Computed values

Crystal	Symmetry	System	Functional	Remark	Result
HfSiO4	I41/amd	Al on Si's site next to Ti on Hf's site, charge +1, spin 1, about C1 symmetry, nucleus: O with 1 Si at 1.62 Å and 2 Hf at 2.11 to 2.35 Å, 2.71 Å from the atom with the most spin	HSE06	-	¹⁷O HFC principal value A_ii (lowest in magnitude) 0.58 MHz; oxygen-17 hyperfine interaction tensor eigenvalue with the middle absolute value 0.64 MHz; ¹⁷O principal hyperfine coupling constant (largest in magnitude) -11.8 MHz; core spin-polarisation contribution to A_iso(¹⁷O) 3.28 MHz
an extra Sb atom in amorphous SiBCN with 8% H	-	charge +3, Fermi level at mid-gap, mean over cells' lowest sites	PBEsol on r2SCAN geometries	not checked against measurements; the glass is a bond-switching model; the guest binds to a flaw of the glass in some cells; the glass settled further in some cells	insertion energy relative to bulk Sb 2.85 eV; solution energy relative to a free Sb atom -0.25 eV
non-crystalline Ga2O3	-	Ga atom (bonded to 4 O; 3.45 Å from the defect) at an O vacancy with one H 3.0 Å away (charge -1; as H on metal; the missing O was bonded to 3 Ga; the metals nearest to the vacant site are Ga at 1.5 Å, Ga at 1.8 Å, Ga at 2.3 Å, Ga at 3.2 Å and Ga at 3.5 Å)	HSE06 on r2SCAN geometries	such values missed their lab check; a learned potential made the glass; metals trap two of the electrons	⁷¹Ga NMR quadrupolar coupling parameter C_Q -24.8 MHz
Br-covered Nb(110) at a coverage of 13.0 Br atoms/nm², starting from the clean surface	-	removal of one surface atom as NbBr5(g), in-plane supercell area: 0.92 nm2	r2SCAN+rVV10	not checked against measurements; a rebuilt layer, which a real surface needn't reach; an upper bound	removal energy at the easiest site found, with any ligands taken from the surface 1.18 eV
one Ru atom on free-standing monolayer h-BN with a four-atom hole (one N and its three neighbours) whose 6 rim atoms each carry one H	-	at the transition state for passing through	r2SCAN+rVV10	-	shortest ruthenium–hydrogen distance 1.97 Å
gaseous GeMeBr	-	name: bromo(methyl)germanium	G0W0@ωB97X-D3(BJ)//ωB97X-D3(BJ)	not checked against measurements	binding energy of occupied level 6, counted from the highest, with levels of like energy grouped 22.6 eV; binding energy of occupied level 7, counted from the highest, with levels of like energy grouped 23.8 eV
the reaction NH3* → NH2* + H* on Ru(10-15) precovered with 1.2 chd per nm²	-	1.69 nm² cell, chd: 1,3-cyclohexadiene	harmonic transition-state theory on r2SCAN+rVV10//rev-vdW-DF2	the same calculation in rev-vdW-DF2 missed its lab check on clean surfaces' barriers; any barrier to entering the layer is left out	common logarithm of the reaction probability per surface collision from the gas phase at 300 °C, layer blocking not included -0.3
bilayer of a-Al2O3 on top of a-InGaZn4O7	-	O atom (bonded to 2 Al at 1.80 to 1.97 Å, 1 Ga at 1.89 Å and 1 Zn at 2.19 Å; 4.6 Å from the defect's centre; 0.4 Å into the amorphous Al2O3 from the interface) at an O vacancy (charge +2; 1.4 Å into the amorphous InGaZn4O7 from the interface) in a stack	HSE06	one small model of the interface	IAO partial charge on O in the ground state -0.90 e
extra indium atom in amorphous SiOₓ where x = 1.75	-	q = 0, average of the lowest-energy sites of the cells	PBEsol on r2SCAN geometries	not checked against measurements; the glass is a bond-switching model	insertion energy relative to bulk In 2.07 eV; solution energy relative to a free In atom -0.65 eV
Pd2Al3	P-3m1	freestanding 0.8-nm-thick (10-10)-oriented thin film, 7-atomic-layer slab, Al termination on both surfaces, 300 K, current ∥ [1-210]	PBEsol on rescaled r2SCAN geometries	not checked against measurements	ballistic conductance per unit width for a Fermi level shift of -0.2 eV 4.21 G₀/nm; ballistic conductance per unit width for a Fermi level shift of -0.1 eV 4.35 G₀/nm; ballistic conductance per unit width for a Fermi level shift of +0.1 eV 4.93 G₀/nm; ballistic conductance per unit width for a Fermi level shift of +0.2 eV 6.18 G₀/nm
monoclinic zirconium dioxide	-	pair made of Ca on the Zr site and an O vacancy, charge +1, spin 1/2, on the O site with 3 Zr at a mean 2.09 Å, about C1 symmetry, nucleus: Zr with 7 O at 2.03 to 2.27 Å, 2.15 Å from the atom with the most spin	DD-PBE0 on HSE06 geometries	this charge is never the stable one; the isotropic part is numerically unsure by about 3 MHz; the isotropic part lacks core polarization	⁹¹Zr Fermi contact term A_iso 9.66 MHz
MoS2	-	recoiling S atom, 2H polytype, bonded to 3 Mo, 150-atom cell at 0 K, at r2SCAN+rVV10's lattice, kicked along [-0.18 -0.82 1 0.12], 50° from pointing at a bonded neighbour, on a line that passes 0.8 Å from the Mo atom 3.9 Å ahead, one trajectory after a recoil of 24.8 eV	r2SCAN molecular dynamics	-	number of molybdenum vacancies remaining 0.00; number of sulfur vacancies remaining 1; total number of atoms left in interstitial, off-lattice or antisite positions 1; number of same-species replacements 0.00; distance between the initial and final positions of the primary knock-on atom (PKA) 4.1 Å
W impurity in a Σ7 [-111](321) symmetric tilt boundary of FCC Ir	-	dopant on Ir site, 1.21 dopant atoms/nm²	LAK + Landauer transport	the same calculation in r2SCAN missed its lab check on pure metals' clean boundaries; the solute hardly binds there; the solute's site lies off the boundary plane; may not be converged	excess specific resistance relative to the clean boundary 0.076 fΩ m²; specific resistance 0.892 fΩ m²; 1 − T̄ (T̄ = mean electron transmission probability) 63.8 %; ballistic Landauer conductance per unit area 0.7145 ×10¹⁵ S/m²
wurtzite aluminum nitride	P63mc	pair made of Hf on the Al site and Hf on the Al site, charge -1, spin 1/2, about Cs symmetry, nucleus: Al with 4 N at 1.85 to 1.91 Å, 3.34 Å from the atom with the most spin, mean of 2 alike	PBEsol on HSE06 geometries	-	site spin magnetisation (Voronoi-cell integration) 0.004 electrons
wurtzite CdS (P63mc) with Br on 1.39% of the S sites (2.8×10²⁰ cm⁻³)	-	periodic array of neutral dopants, at the undoped r2SCAN+rVV10 lattice, no spin-orbit coupling	r2SCAN	not checked against measurements	valence-band shift ΔE_v relative to the undoped crystal, aligned at the host cores -0.018 eV; retained spectral weight at the valence band maximum (VBM) 98 %; Br character of the VBM 0.1 %; conduction-band shift ΔE_c relative to the undoped crystal, aligned at the host cores -0.028 eV; Bloch spectral weight of the CB edge 99 %; Br character of the CBM 0.4 %
(10-10) surface of GaN with one NH2 group bonded to each outermost gallium and one hydrogen atom to each outermost nitrogen	-	band of the N-H stretch of weakly hydrogen-bonded NH bonded to three Ga (one mode per cell) at the reacting site after the step N-H* + SiMe3(NMe2) → N-SiMe3* + HNMe2, slab model with a cell area of 1.0 nm²	r2SCAN+rVV10	the product may have lower forms	mean length of the bonds involved in the stretch 1.023 Å; Cartesian interatomic force constant along the bond 38.8 eV/Å²; hydrogen-bonded H···N separation 2.54 Å
amorphous In-Zn oxide (In:Zn = 1:2)	-	O atom (bonded to 1 In and 3 Zn; 3.64 Å from the defect) at an O vacancy (charge 0; the missing O was bonded to 4 Zn; nearest metals Zn at 1.4 Å, Zn at 1.6 Å, Zn at 1.7 Å, Zn at 2.3 Å and Zn at 3.1 Å)	HSE06 on r2SCAN geometries	such values missed their lab check; a learned potential made the glass	nuclear quadrupole coupling constant C_Q of ¹⁷O -1.88 MHz
monoclinic hafnia	P21/c	Au on the Hf site, q = -3, off-site relaxation to a geometry resembling Au_i + neighboring vacancy	r2SCAN	-	on-site spring constant k_min of gold in the most compliant direction 4.8 eV/Å²; on-site force constant of Au along the intermediate principal axis 8.0 eV/Å²; on-site force constant of Au along the stiffest direction 33.4 eV/Å²
few-layer MoSe2 (N = 4) stacked as AbA–BaB–AcA–CaC	-	site order: bottom to top, uppercase = anion	rev-vdW-DF2	not checked against measurements; sensitive to the choice of valence shells	interlayer adhesion energy per interface 22.86 meV/Å²
β-Si3N4(0001) surface with 6.0 NH2/nm² and 6.0 NH/nm²	-	one impact of a neutral 50 eV Ar atom, incident along the normal, on a line that passes 1.55 Å from H 0.1 Å above the top and 0.40 Å from H 0.8 Å below the top, slab at 0 K, depths below the host's highest atom, negative above it	r2SCAN molecular dynamics	one trajectory, not a mean	projectile depth in the 0.8 fs snapshot -2.68 Å; projectile depth in the 5 fs snapshot -2.03 Å; projectile depth in the 9.2 fs snapshot -1.38 Å; projectile depth in the 13.4 fs snapshot -0.74 Å; projectile depth in the 17.7 fs snapshot -0.12 Å; projectile depth in the 20.3 fs snapshot 0.21 Å
clean Au(111) single-crystal surface	-	ordered monolayer of the alkyne C12H5F17 (R-C≡CH → RCC* + ½ H2, R = 1H,1H,2H,2H-perfluorodecyl), 2.29 molecules/nm², 1 per cell	rev-vdW-DF2	without the herringbone reconstruction	no. of gauche bonds in tails 0 per cell; average number of bonds formed with the substrate 3 per molecule; average C–Au bond length (molecule–surface) 2.29 Å
diplatinum silicide	I4/mmm	freestanding 1.43-nm-thick (112)-oriented thin film, thickness of 7 atomic planes	r2SCAN	this method missed its lab check on elements' work functions	Φ 5.33 eV
fluorite calcium fluoride	-	H interstitial defect, spin magnetic moments of 1 and 0 μB in charge states 0 and -1, respectively	HISS	one charge is never the lowest (negative U); such values missed their lab check	classical (Franck-Condon) emission energy for radiative electron capture at charge 0 1.79 eV; vertical defect-to-conduction-band transition energy, initial charge -1 6.19 eV; vertical emission energy for radiative hole capture at charge state -1 4.41 eV; vertical hole photoionization energy of the defect in charge state 0 8.80 eV
polar orthorhombic HfO2 (space group 29) with cation-site Mg at 6.25% and compensating O vacancies on 3.12% of the O sublattice	-	coherent with the (111) plane of the polar phase at +2% biaxial strain, in its own most stable orientation, one SQS supercell (Hf30Mg2O62)	r2SCAN+rVV10	not checked against measurements	energy referenced to the polar Pca21 film -0.1 meV per formula unit